{"compound": "GaAlN2", "space_group": "P3m1", "method": "PBE+D3(BJ)", "computed smallest direct gap [eV]": 2.549}
{"compound": "RuMnLaSi2", "space_group": "I-4m2, #119", "system": "+1.5% uniaxial strain along [100]", "method": "r2SCAN meta-GGA", "magnetic moment [μB per atom]": 0.53}
{"compound": "CdGeBr6", "space_group": "R3, #146", "system": "on the lattice of CdSnBr6", "method": "PBE+D3(BJ)", "remark": "without LO-TO splitting", "highest zone-center phonon [cm⁻¹]": 218}
{"compound": "HfZr2Ba3O9", "space_group": "P4/mmm, #123", "method": "r2SCAN meta-GGA", "computed smallest direct gap [eV]": 4.003}
{"compound": "Ni7PtGe2Si6", "space_group": "Pm, #6", "method": "RPBE", "computed band gap [eV]": 0.00}
{"compound": "AgCuAu2Na12O8", "space_group": "Amm2, #38", "method": "HSEsol", "computed band gap [eV]": 2.92}
{"compound": "Ca4GeN4", "space_group": "P2_1/c, #14", "system": "+1.5% biaxial strain in the (010) plane", "method": "r2SCAN meta-GGA", "volume [Å³ per atom]": 15.7}
{"compound": "WSi4C5", "space_group": "R3m, #160", "method": "PET-OMat-S (machine-learned potential)", "bulk modulus [GPa]": 213}
{"compound": "InTe", "system": "2D sheet", "method": "DFT (PBE)", "lowest optical phonon at the zone centre (negative if imaginary) [cm⁻¹]": 31.10}
{"compound": "Nb2ScYO8", "space_group": "P1, #1", "method": "DFT (PBE)", "volume [Å³ per atom]": 11.7}
{"compound": "Fe9PrSi4", "space_group": "I4/mcm, #140", "method": "DFT (PBE)", "formation energy [eV per atom]": -0.38}
{"compound": "delta-TiH2", "space_group": "Fm-3m, #225", "method": "DFT-LDA", "remark": "doubtful: the cell is unstable against strain in DFT", "elastic constant C11 [GPa]": 141.4, "elastic constant C12 [GPa]": 170.4, "elastic constant C44 [GPa]": -4.73}
{"compound": "V2Gd5B7", "space_group": "Cmmm, #65", "method": "PBE+U", "lattice constant a [Å]": 8.457, "lattice constant b [Å]": 15.01, "lattice constant c [Å]": 3.702}
{"compound": "Cu3Mn", "space_group": "P4/mmm, #123", "method": "DFT (PBE)", "remark": "not the ground state", "density of states within about 0.2 eV of the Fermi level [states/eV per atom]": 0.518, "mean Fermi velocity [10⁵ m/s]": 5.159, "spin polarisation near the Fermi level [%]": -44.29, "largest spin moment on one atom [μB]": 3.412}
{"compound": "GeSiO3", "space_group": "Amm2, #38", "method": "PBEsol0", "computed band gap [eV]": 4.55}
{"compound": "AlInC", "space_group": "F-43m, #216", "method": "DFT (PBE)", "density of states at the Fermi level [states/eV per atom]": 0.280}